Crystal & Space group & Case & Method & Remark & Result \\
\hline
YSeO3F & P21/c & H_O (3-fold site), 1 out of 12 & r2SCAN+rVV10 & - & net spin moment of the cell 1 μB \\
ZrMo3S5Te3 & P3m1 & As_S (site 4 of 5), 1 out of 20 & rVV10 & doubtful & net spin moment of the cell 0.000 μB \\
ordered Mg0.75Hg0.25S & Cmmm & As_S (next to 2 Hg and 4 Mg), 1 out of 16 & DFT (r2SCAN) & doubtful: the moment doesn't fit the electron count, so bands are partly filled on this k-mesh & net spin moment of the cell 0.556 μB; largest spin moment on one atom 0.115 μB \\
NaCl-type tin selenide & - & Fe_Sn, 1 out of 16 & r2SCAN+rVV10 & - & net spin moment of the cell 4 μB; largest spin moment on one atom 3.385 μB \\